| Formula | Symmetry | Case | Theory | Remark | Surface energy γ [J m-2] |
|---|---|---|---|---|---|
| (110) WCo₃Al₂ surface | P4/mmm, No. 123 | 7.7 Å film | PBEsol | - | 2.81 |
| Ta2CN | Cmc21 | (110) surface, 4.1 Å film | PET-OMat-S (machine-learned potential) | - | 2.46 |
| PtCuAl | F-43m | (110) surface, 10.2 Å film | vdW-DF3-opt1 | doubtful: it includes the strain energy of another functional's geometry | 1.41 |
| MgTi2Pt2 | P4/mbm | (100) surface, 7.5 Å film | HSE12s | doubtful: it includes the strain energy of another functional's geometry | 2.28 |
| (11-20) ordered Hf₀.₇₅Ti₀.₂₅P surface | P3m1, No. 156 | 3.6 Å film | r2SCAN | - | 1.33 |
| (11-20) HfNiP surface | P6₃/mmc, No. 194 | 3.7 Å film | PET-OMat-S (machine-learned potential) | - | 1.90 |
| (110) Fe₄RhPd₄ surface | I4/mmm, No. 139 | 11.2 Å film | PBEsol | - | 2.33 |
| (100) SrSbO₂Cl surface | Cmcm, No. 63 | 5.6 Å film | SevenNet-0+D3(BJ) (machine-learned potential) | - | 0.93 |
| (110) Ti₂MoNi surface | P4/mmm, No. 123 | 6.6 Å film | SevenNet-l3i5 (machine-learned potential) | - | 1.75 |
| (110) Nb₃Cr surface | Fm-3m, No. 225 | 11.2 Å film | r2SCAN+SOC | - | 2.36 |
| SnGeTe2 | Cm | (010) surface, 6.4 Å film | SevenNet-l3i5 (machine-learned potential) | - | 0.33 |
| (10-10) Y₃NiIn₅ surface | P-62m, No. 189 | 19.1 Å film | HSEsol | doubtful: it includes the strain energy of another functional's geometry | 1.15 |
| (11-20) KRhSe₂ surface | P-3m1, No. 164 | 9.6 Å film | r2SCAN+rVV10 | - | 0.86 |
| iridium diboride (IrB₂) | Pmmn, No. 59 | (100) surface, 7.8 Å film | TM | - | 2.32 |
| La2Sb | I4/mmm | (100) surface, 6.9 Å film | WC | - | 1.01 |
| (100) AlBAs₂ surface | P-4m2, No. 115 | 12.8 Å film | r2SCAN | - | 0.84 |
| (010) HgZn₃SSe₃ surface | Cm, No. 8 | 8.0 Å film | r2SCAN | - | 0.34 |
| (100) Cd₃Hg₂S₃Se₂ surface | C2, No. 5 | 14.1 Å film | HSE06 | - | 0.51 |
| (110) Ta₅Nb₄Pt surface | P4/mmm, No. 123 | 9.3 Å film | r2SCAN | - | 2.36 |
| Sr5SnSe6 | C2/m | (010) surface, 6.5 Å film | HSE06 | doubtful: it includes the strain energy of another functional's geometry | 0.80 |
| (010) ordered Mg₀.₅Zn₀.₅S surface | Pnma, No. 62 | 5.5 Å film | r2SCAN | - | 0.80 |
| (10-11) Nb₄Rh surface | R-3m, No. 166 | 11.4 Å film | LDA | doubtful: it includes the strain energy of another functional's geometry | 2.93 |
| (11-20) AlGeP surface | P3m1, No. 156 | 3.9 Å film | HSE06 | doubtful: it includes the strain energy of another functional's geometry | 0.81 |
| Y5NiSe4 | I4/m | (100) surface, 8.9 Å film | MACE-MPA-0 (machine-learned potential) | - | 0.85 |